Computed values

At the HSE06 on r2SCAN geometries level, an O atom (bonded to 2 In, 1 Ga and 1 Zn; 3.16 Å from the defect) at an O vacancy holding two H (charge +2; as one H on metal and a hydroxyl; the missing O was bonded to 2 In and 1 Ga; nearest metals Ga at 1.9 Å, In at 2.0 Å, In at 2.3 Å, Ga at 3.3 Å and Zn at 3.6 Å) in amorphous InGaZnO4 generated with a cooling rate of 3 K/ps (remark: such values missed their lab check; a learned potential made the glass) shows a ¹⁷O C_Q of 2.83 MHz.